{"formula": "orthorhombic Sc2Mg2Hf3", "sg": "No. 65", "xc": "r²SCAN", "spectral width of the indefinite-permittivity range [eV]": 0.00, "mean interband ε″ (800–2500 nm)": 51}
{"formula": "CuGe2SiP4", "sg": "I-42m", "xc": "r²SCAN", "spectral width of the indefinite-permittivity range [eV]": 0.00, "mean interband ε″ (800–2500 nm)": 9.3}
{"formula": "Y2PdAu3Ge4", "sg": "P-4m2", "xc": "r²SCAN", "spectral width of the indefinite-permittivity range [eV]": 0.00, "mean interband ε″ (800–2500 nm)": 34}
{"formula": "monoclinic Ba2Ag7Zn2", "sg": "No. 12", "xc": "r²SCAN", "spectral width of the indefinite-permittivity range [eV]": 0.00, "mean interband ε″ (800–2500 nm)": 43}
{"formula": "tetragonal Sr2PdPt3In4", "sg": "No. 115", "xc": "r²SCAN", "spectral width of the indefinite-permittivity range [eV]": 0.00, "mean interband ε″ (800–2500 nm)": 40}
{"formula": "tetragonal SrPtBi", "sg": "No. 109", "xc": "r²SCAN+rVV10", "spectral width of the indefinite-permittivity range [eV]": 0.00, "mean interband ε″ (800–2500 nm)": 19}
{"formula": "Mg5Zn4Sn", "sg": "P4/mmm", "xc": "r²SCAN", "spectral width of the indefinite-permittivity range [eV]": 0.00, "mean interband ε″ (800–2500 nm)": 54}
{"formula": "orthorhombic EuPdCd", "sg": "No. 62", "xc": "r²SCAN", "spectral width of the indefinite-permittivity range [eV]": 0.00, "mean interband ε″ (800–2500 nm)": 38}